Calculated properties

Task: estimate the HSE06 result for S on O's site in α-quartz SiO2 [P3221] (charge +1, spin 1/2, about C1 symmetry, nucleus: O with 2 Si at 1.58 to 1.63 Å, 3.01 Å from the atom with the most spin).
Answer: isotropic hyperfine interaction with the oxygen-17 nucleus -2.40 MHz, anisotropic ¹⁷O hyperfine coupling constant b (A∥ = a + 2b) -5.31 MHz, ¹⁷O C$_{Q}$ -5.37 MHz, asymmetry parameter of the electric-field-gradient (EFG) tensor 0.32, Voronoi atomic spin population ρ 0.029 electrons and site-projected net spin of s character (PAW sphere) 0.001 electrons

Q: What does DD-PBE0 on HSE06 geometries give for P on Hf's site in monoclinic HfO2 [P21/c] (charge 0, spin 1/2, about C1 symmetry, nucleus: O with 3 Hf at 2.09 to 2.16 Å, 2.65 Å from the atom with the most spin) (remark: this charge is never the stable one)?
A: The isotropic hyperfine interaction with the oxygen-17 nucleus is -15.8 MHz, the anisotropic ¹⁷O hyperfine coupling constant b (A∥ = a + 2b) is -6.57 MHz, the ¹⁷O C$_{Q}$ is 0.84 MHz and the Voronoi atomic spin population ρ is 0.044 electrons.